Simulation summary

wurtzite ZnS alloyed with Cd at 41.7% of the cation sites (single-domain, fully relaxed Zn28Cd20S48 supercell, one special quasi-random structure) was studied in r²SCAN+rVV10 (remark: not checked against measurements), where its stiffness coefficient C11 equals 106 GPa, its stiffness coefficient C12 equals 58 GPa, its stiffness coefficient C13 equals 49 GPa, its stiffness coefficient C33 equals 124 GPa and its stiffness coefficient C44 equals 21 GPa.
wurtzite ZnO with Na on 16.7% of the cation sites and In on 16.7% of the cation sites (stress-free, one quasi-random Zn32Na8In8O48 cell, single domain) was studied in HSE (remark: not checked against measurements), where its stiffness coefficient C11 equals 158 GPa, its stiffness coefficient C12 equals 91 GPa, its stiffness coefficient C13 equals 78 GPa, its stiffness coefficient C33 equals 136 GPa and its stiffness coefficient C44 equals 35 GPa.